DFT results

| Formula | Space group | Theory | Remark | E_f [eV/atom] |
|---|---|---|---|---|
| Pt4Ni3Sn | I4/mmm | HSE06 | doubtful: it includes the strain energy of another functional's geometry | -0.4 |
| InSeF | C2/m | rev-vdW-DF2 | - | -1.4 |